First-principles data

- hydrogen interstitial (H_i) in low-density amorphous InGaZnO4, density 5.53 g/cc, q = +1, H attached to an O that binds Ga at 1.94 Å, Zn at 2.08 Å and Zn at 2.11 Å, with the second-nearest O 1.96 Å from H: DFT-r2SCAN (remark: a learned potential made the glass; this method's wavenumbers just missed their lab check) harmonic ν(O-H) 3350 cm-1, O-H bond length 0.986 Å, Bader charge of the hydrogen atom 0.62 e
- interstitial H in non-crystalline In-Ga oxide of metal ratio In:Ga = 3:1, q = +1, hydroxyl, d(O–In) = 2.13, 2.25 Å, d(O–Ga) = 2.20 Å, d(H···O) = 2.32 Å to the next O: DFT-r2SCAN (remark: a learned potential made the glass; this method's wavenumbers just missed their lab check) harmonic ν(O-H) 3632 cm-1, O-H bond length 0.972 Å, Bader charge of the hydrogen atom 0.62 e
- H interstitial in amorphous In-Ga-Zn-O (In:Ga:Zn = 1:4:1), OH species in charge state -1, O–Ga bond length 1.82 Å, O–In bond length 2.35 Å, nonbonded H···O 1.65 Å to the next O: DFT-r2SCAN (remark: a learned potential made the glass; this method's wavenumbers just missed their lab check) harmonic ν(O-H) 3232 cm-1, O-H bond length 0.987 Å, Bader charge of the hydrogen atom 0.62 e
- interstitial H in non-crystalline In-Ga oxide of metal ratio In:Ga = 1:5, OH species in charge state -1, O–Ga bond length 1.84 Å, O–In bond length 2.10 Å, nonbonded H···O 1.68 Å to the next O: DFT-r2SCAN (remark: a learned potential made the glass; this method's wavenumbers just missed their lab check) harmonic ν(O-H) 3277 cm-1, O-H bond length 0.987 Å, Bader charge of the hydrogen atom 0.62 e